First-principles data

Calculations on the complex formed by an interstitial H atom and a Ca atom occupying an Al lattice site (Hᵢ–Ca_Al) in AlN with r2SCAN yield a binding energy (positive if they attract) (Ca_Al(0) + H_i(+1) → Ca_Al–H_i(+1)) of 1.08 eV, a binding energy (positive if they attract) (Ca_Al(-1) + H_i(+1) → Ca_Al–H_i(0)) of 1.63 eV and a binding energy (positive if they attract) (Ca_Al(-1) + H_i(-1) → Ca_Al–H_i(-2)) of -0.25 eV.
With r2SCAN with HSE06 band edges, we obtain for Si on Al's site in InAlN2 in I-42d (in equilibrium with the phases into which the crystal would decompose) a formation energy with Fermi level at valence band top (charge +1) of -2.27 eV and a formation energy with Fermi level at valence band top (charge 0) of 0.24 eV.
With r2SCAN with HSE06 band edges, we obtain for Sn vacancy in MgSn2O5 in Cmcm (remark: further charges may be stable) a transition level above valence band (+1/0) of 1.40 eV, a transition level below conduction band (+1/0) of 2.20 eV, a transition level above valence band (0/-1) of 2.21 eV, a transition level below conduction band (0/-1) of 1.39 eV, a transition level above valence band (-1/-2) of 2.59 eV and a transition level below conduction band (-1/-2) of 1.01 eV.
Calculations on the (110) surface of double perovskite Ba2YBiO6 in Fm-3m (ending in half a plane of O over half a plane of O and Ba2YBiO2) with r2SCAN yield a filled surface states above valence top of 0.49 eV, an empty surface states below conduction bottom of 0.75 eV and a tensile surface stress averaged over directions of 0.6 N/m.
Calculations on a monoclinic Ge₃SbSe₆(001) slab in P2₁/m (half a plane of Se termination above Se and Ge) with r2SCAN+rVV10 yield a work function of 4.83 eV.
Calculations on interstitial H in Cu2In2Se3S in C2 (in the growth that favours it most) with r2SCAN with HSE06 band edges yield a formation energy with Fermi level in mid gap of 1.39 eV.
With r2SCAN, we obtain for a rhombohedral Zr₂NiAl₃(011̄2) slab in R3̄m (half a plane of Zr termination above 2 Al) a work function of 3.67 eV.
With r2SCAN+rVV10, we obtain for tetragonal Ca₂Mn₂Si₂C in I4/mmm a volume of 17.4 Å³ per atom.
Calculations on a N atom occupying a Te lattice site (N_Te) in rhombohedral InSiTe in R3̄m with r2SCAN+rVV10 with HSE06 band edges yield a transition level above valence band (0/-1) of 0.03 eV and a transition level below conduction band (0/-1) of 0.87 eV.
With r2SCAN with HSE06 band edges, we obtain for interstitial H in spinel Sn3N4 in Fd-3m (in the growth that favours it most) a formation energy with Fermi level in mid gap of 0.32 eV.
Calculations on the Cd self-interstitial (Cdᵢ) in orthorhombic HgCd₂S₃ in Cmc2₁ with HSE06 (remark: further charges may be stable) yield a transition level above valence band (+2/0) of 1.46 eV and a transition level below conduction band (+2/0) of 0.16 eV.
Calculations on LaCuO2 in P63/mmc with r2SCAN yield a formation energy of -2.50 eV per atom.
With r2SCAN with HSE06 band edges, we obtain for the Na self-interstitial (Naᵢ) in hexagonal NaPO₃NH₃ in P6₃ (equilibrated with the crystal's decomposition phases) (remark: further charges may be stable) a formation energy with Fermi level in mid gap of 1.77 eV.
Calculations on N vacancy in Mg2GeSiN4 in Pmn21 (site 2a at 0 0.64 0.65) with r2SCAN with HSE06 band edges (remark: further charges may be stable) yield a zero phonon line (hole capture at charge 0) of 2.87 eV, a relaxation energy (hole capture at charge 0) of 0.78 eV, a mean phonon energy (hole capture at charge 0) of 64 meV, a lower bound on the Huang Rhys factor (hole capture at charge 0) of 12.1, a classical barrier to nonradiative capture (hole capture at charge 0) of 1.41 eV and an emission peak if radiative (hole capture at charge 0) of 2.09 eV.
Calculations on a tetragonal TbCo₂B₂(001) slab in I4/mmm (B termination above 2 Co and, on the other side, Tb termination above B) with r2SCAN yield a mean surface energy of 2.02 J/m² and a mean tensile surface stress averaged over directions of -0.1 N/m.
Calculations on a monoclinic Y₂Si₉B₃₆C(201̄) slab in Cm (half a plane of Y termination above Si₃B₃C, from the bulk band edges) with HSE06 yield an ionization potential of 5.27 eV.
Calculations on Se on the Al site (Se_Al) in tetragonal Al₂GeSe in I4̄2d (Δμ at the growth limit of lowest defect ΔH_f) with r2SCAN with HSE06 band edges (remark: further charges may be stable) yield a formation energy with Fermi level at valence band top (charge 0) of 3.06 eV and a formation energy with Fermi level at valence band top (charge -1) of 3.91 eV.
Calculations on a triclinic Cu₂InAlSeS₃(101̄) slab in P1 (Cu termination above Se, from the bulk band edges) with HSE06 yield an ionization potential of 6.04 eV.
Calculations on Al on the Sb site (Al_Sb) in monoclinic Cs₃Al₂Sb₃ in P2₁/m (Wyck. 2e, frac. coords 0.32 0.25 0.46, defect's lowest-energy growth limit) with r2SCAN+rVV10 with HSE06 band edges yield a formation energy with Fermi level in mid gap of 1.31 eV.
Calculations on a substitutionally disordered alloy of In₁.₅Sc₀.₅Si₂O₇ in C2/m with r2SCAN yield a mean nearest neighbour distances (Sc–O) of 2.13 Å and a mean nearest neighbour distances (In–O) of 2.18 Å.
With r2SCAN with HSE06 band edges, we obtain for a Sr atom occupying an Ag lattice site (Sr_Ag) in monoclinic AgZnPO₄ in P2₁/c a transition level above valence band (+1/-1) of 3.02 eV and a transition level below conduction band (+1/-1) of 0.57 eV.
Calculations on a vacancy of O next to a vacancy of O in wurtzite BeO in P63mc with HSE06 (remark: v_O–v_O(-4) may not be converged) yield a net spin moment (charge -4) of 0 μB.
With r2SCAN, we obtain for the (110) surface of Sc6Ga2O in Fm-3m (ending in half a plane of Sc over Sc2Ga2O) an outer atoms move out from slab middle (Sc) of -0.33 Å.
Calculations on interstitial H in Cu2AlBS4 in I-4 with r2SCAN with HSE06 band edges yield a zero phonon line (electron capture at charge +1) of 1.70 eV and a relaxation energy (electron capture at charge +1) of 1.64 eV.
With HSE06, we obtain for the complex formed by a vacant Sc site and a Mg atom occupying a Sc lattice site (Va_Sc–Mg_Sc) in cubic Sc₂O₃ in Ia3̄ (remark: another spin is within 0.1 eV) a net spin moment (charge 0) of 0 μB.
Calculations on the complex formed by a B atom occupying a Si lattice site and a B atom occupying a Si lattice site (B_Si–B_Si) in alpha-quartz SiO₂ in P3₂21 with HSE06 yield a binding energy (positive if they attract) (B_Si(-1) + B_Si(0) → B_Si–B_Si(-1)) of 0.67 eV and a binding energy (positive if they attract) (B_Si(-1) + B_Si(-1) → B_Si–B_Si(-2)) of -1.37 eV.
Calculations on a Ti atom occupying an Al lattice site (Ti_Al) in tetragonal AgAlSiSe₄ in I4̄ with HSE06 yield a transition level above valence band (+1/0) of 0.65 eV, a transition level below conduction band (+1/0) of 2.28 eV, a transition level above valence band (0/-1) of 1.97 eV and a transition level below conduction band (0/-1) of 0.97 eV.
Calculations on Y on the Ba site (Y_Ba) in orthorhombic BaYCuTe₃ in Cmcm (Δμ at the growth limit of lowest defect ΔH_f) with r2SCAN+rVV10 with HSE06 band edges yield a formation energy with Fermi level at valence band top (charge +1) of 0.36 eV and a formation energy with Fermi level at valence band top (charge 0) of 1.49 eV.
Calculations on interstitial Mg in Mg3BiN in Pm-3m (in the growth that favours it most) with r2SCAN with HSE06 band edges (remark: further charges may be stable) yield a formation energy with Fermi level at valence band top (charge +2) of 2.98 eV, a formation energy with Fermi level at valence band top (charge +1) of 4.23 eV and a formation energy with Fermi level at valence band top (charge 0) of 5.49 eV.
Calculations on F vacancy in alpha-AlF3 in R-3c with HSE06 yield a transition level above valence band (+1/0) of 7.46 eV, a transition level below conduction band (+1/0) of 3.06 eV, a transition level above valence band (0/-1) of 7.84 eV and a transition level below conduction band (0/-1) of 2.68 eV.
Calculations on triclinic BaAuS₆ in P1̄ with HSE06 yield a computed layer band gap of 0.37 eV.
Calculations on a tetragonal InGeSbO₆(100) slab in P4₂nm (2 O termination above O, from the bulk band edges) with HSE06 yield an ionization potential of 9.19 eV.